Calculated properties

Within HSE06, C12H20Cl2PdS2 in P-1 is found to have a calculated least direct gap of 3.50 eV and a calculated band gap with spin-orbit coupling of 3.35 eV.
Within r²SCAN, orthorhombic Cu$_{2}$CdGeSe$_{2}$S$_{2}$ in Fmm2 is found to have a mean Bader charge (Cu) of 0.48 e, a mean Bader charge (Cd) of 0.87 e, a mean Bader charge (Ge) of 1.16 e, a mean Bader charge (Se) of -0.66 e and a mean Bader charge (S) of -0.84 e.